Calculated properties

[a learned potential, quasi-harmonic to first order, on a structure that the potential relaxed and DFT didn't] LaNiAsN in P4/nmm: MLIP-predicted CLTE at T = 300 K, averaged over the three axes = 9.9 10⁻⁶/K, average linear CTE (300–1000 K, MLIP) = 10.6 10⁻⁶/K, Grüneisen γ (300 K, ML potential) = 1.78, thermal pressure coefficient αK_T at 300 K (MLIP) = 4.15 MPa/K, a-axis CTE at 300 K (MLIP) = 12.7 10⁻⁶/K, linear thermal expansion coefficient along the b axis at 300 K from a machine-learned potential = 12.7 10⁻⁶/K